{"compound": "tetragonal In4Sn", "space_group": "P4/nbm", "system": "(001) surface, 13.1 Å film", "method": "r2SCAN", "vacuum work function [eV]": 4.01}
{"compound": "tetragonal SrAuP", "space_group": "I-4m2", "system": "(100) surface, 8.6 Å film", "method": "TASK", "vacuum work function [eV]": 2.14}
{"compound": "GeTe", "space_group": "R-3m", "system": "sheet, 4 layers", "method": "r²SCAN+SOC", "remark": "doubtful", "vacuum work function [eV]": 4.03, "measured": "GeTe (R3m): work function = 4.8 eV (2e+20 carriers per cm³, p-type, from Al-Al2O3-GeTe junction, tunnelling)"}
{"compound": "orthorhombic CoNiB", "space_group": "Fdd2", "system": "(010) surface, 9.2 Å film", "method": "HSE06", "vacuum work function [eV]": 5.13}
{"compound": "IrCo2Ni", "system": "(11-20) thin film, about 8 Å thick", "method": "PBEsol", "vacuum work function [eV]": 4.73}
{"compound": "tetragonal Ti4Nb3", "space_group": "I4/mmm", "system": "(110) surface, 9.2 Å film", "method": "r²SCAN+D3(BJ)", "vacuum work function [eV]": 4.60}
{"compound": "CoPt4", "system": "(10-11) thin film, about 7 Å thick ({733} on the underlying cubic axes), with Ni for the outermost Pt", "method": "HSE06", "remark": "doubtful", "vacuum work function [eV]": 4.82}
{"compound": "Ba4Mg5La", "space_group": "P4/mmm", "system": "(110) surface, 8.9 Å film", "method": "HSE06", "vacuum work function [eV]": 2.62}